Simulation summary

With r2SCAN with HSE06 band edges, we obtain for Te vacancy in BaSrAg2Te2F2 (P4mm) (site 1a at 0 0 0.81) (remark: further charges may be stable) a transition level above valence band (+2/0) of 0.54 eV, a transition level below conduction band (+2/0) of 1.75 eV, a transition level above valence band (0/-1) of 1.99 eV, a transition level below conduction band (0/-1) of 0.30 eV, a transition level above valence band (-1/-2) of 2.15 eV and a transition level below conduction band (-1/-2) of 0.13 eV.

Calculations on Hf$_{2}$(CN$_{2}$)N$_{2}$ (#164) with r2SCAN with HSE06 band edges yield a p type limit above valence band of 0.57 eV and a n type limit below conduction band of 0.41 eV.

With hybrid DFT (HSE06), we obtain for a (103)-oriented surface of chalcopyrite CuBS$_{2}$ (outermost layer Cu, subsurface S, from the bulk band edges) an electron affinity of 3.2 eV.

With hybrid DFT (HSE06), we obtain for a Mg substitutional on Si neighboring a Ti substitutional on Si in beta-silicon nitride (remark: the host may rearrange around Mg_Si–Ti_Si(+1)) a net spin moment (charge +1) of 1 μB.

With r2SCAN+rVV10 with HSE06 band edges, we obtain for a Te-on-S antisite in Ga$_{2}$TeS$_{2}$ (#109) (in the growth that favours it most) a formation energy with Fermi level in mid gap of 0.26 eV.

With DFT (r2SCAN), we obtain for a (01$\bar{1}$2)-oriented surface of ilmenite-type magnesium metastannate (#148) (outermost layer 2 O, subsurface MgSn) a surface energy of 1.5 J/m².

Calculations on a native O interstitial in La$_{3}$YO$_{6}$ (#206) (in the growth that favours it most) with r2SCAN with HSE06 band edges (remark: further charges may be stable) yield a formation energy with Fermi level in mid gap of -0.09 eV.

Calculations on Sb on Te's site in ScSiTe3 (P-31m) (in the growth that favours it most) with r2SCAN+rVV10 with HSE06 band edges yield a formation energy with Fermi level at valence band top (charge 0) of 1.51 eV and a formation energy with Fermi level at valence band top (charge -1) of 2.16 eV.

Calculations on the (10-11) surface of trigonal Te (P3121) (ending in Te over Te and Te, from the bulk band edges) with r2SCAN+rVV10 yield an ionization potential of 5.0 eV. Measurements on Te (P3121) find an ionisation energy of 4.9 eV (sum of gap and electron affinity).

Calculations on a (100)-oriented surface of rock-salt strontium sulphide (outermost layer SrS, subsurface SrS) with r2SCAN+rVV10 yield a tensile surface stress averaged over directions of 0.9 N/m.

Calculations on a (001)-oriented surface of Mg$_{5}$ZrPd$_{6}$ (#71) (outermost layer Mg$_{2}$Pd$_{2}$, subsurface MgZrPd$_{2}$) with DFT (r2SCAN) yield a tensile surface stress averaged over directions of 1.2 N/m.

Calculations on interstitial Cd in HgCd3Te4 (P-4m2) (in the growth that favours it most) with r2SCAN+rVV10 with HSE06 band edges yield a formation energy with Fermi level at valence band top (charge +2) of 0.13 eV, a formation energy with Fermi level at valence band top (charge +1) of 1.22 eV and a formation energy with Fermi level at valence band top (charge 0) of 2.32 eV.

Calculations on a Sm substitutional on La in alpha-lanthanum sesquisulfide (site 4c at 0.26 0.25 0.96) with r2SCAN+rVV10 with HSE06 band edges (remark: 4f levels left out) yield a transition level above valence band (+1/0) of 0.13 eV and a transition level below conduction band (+1/0) of 1.59 eV.

Calculations on a (111)-oriented surface of Pd$_{2}$MnIn (#225) (outermost layer a half layer of Mn, subsurface Pd) with DFT (r2SCAN) yield an outer atoms move out from slab middle (Mn) of -0.23 Å.

Calculations on Y$_{2}$Fe$_{2}$O$_{7}$ (#227) with DFT (r2SCAN) yield a net magnetic moment of 0.7 μB per atom.

With DFT (r2SCAN), we obtain for a (10$\bar{1}$1)-oriented surface of Zr$_{2}$GaC (#166) (outermost layer a half layer of Ga, subsurface Zr) an outer atoms move out from slab middle (Ga) of -0.63 Å.

Calculations on a C substitutional on P in Sr$_{3}$Al$_{2}$P$_{4}$ (#15) (site 8f at 0.16 0.08 0.58) with r2SCAN with HSE06 band edges yield a transition level above valence band (0/-1) of 0.58 eV and a transition level below conduction band (0/-1) of 1.40 eV.

With r2SCAN+rVV10 with HSE06 band edges, we obtain for Li on Cd's site in Cd3Se2S (Cc) (site 4a at 0 0.08 0, in the growth that favours it most) a formation energy with Fermi level at valence band top (charge +1) of 1.55 eV, a formation energy with Fermi level at valence band top (charge 0) of 1.23 eV and a formation energy with Fermi level at valence band top (charge -1) of 1.30 eV.

Calculations on B on C's site next to P on Si's site in 3C-SiC (F-43m) with hybrid DFT (HSE06) yield a net spin moment (charge +1) of 1 μB and a net spin moment (charge 0) of 0 μB.

With r2SCAN+rVV10 with HSE06 band edges, we obtain for a Br substitutional on S in Nb$_{2}$S$_{9}$ (#2) (site 2i at 0.4 0.09 0.21) an emission width at 300 K (electron capture at charge 0) of 0.25 eV.

With r2SCAN+rVV10 with HSE06 band edges, we obtain for a Ti substitutional on Al in pyrophyllite dehydroxylate (Al$_{2}$Si$_{4}$O$_{11}$) a transition level above valence band (+1/0) of 3.22 eV and a transition level below conduction band (+1/0) of 2.90 eV.

Calculations on Li on Zn's site in Zn2Ge2AsP3 (C2) (in the growth that favours it most) with r2SCAN with HSE06 band edges yield a formation energy with Fermi level in mid gap of 0.32 eV.

Calculations on a C substitutional on P in Sr$_{2}$AlGeP (#11) with r2SCAN+rVV10 with HSE06 band edges yield a transition level above valence band (0/-1) of 0.28 eV and a transition level below conduction band (0/-1) of 0.40 eV.

Calculations on a F substitutional on O in sphene (calcium titanium silicate) (#15) (site 4e at 0 0.07 0.25, in the growth that favours it most) with r2SCAN with HSE06 band edges (remark: further charges may be stable; Its formation energy is below zero at every Fermi level, so either the crystal takes up this defect in bulk, or a competing phase that would limit it isn't listed) yield a formation energy with Fermi level in mid gap of -1.76 eV.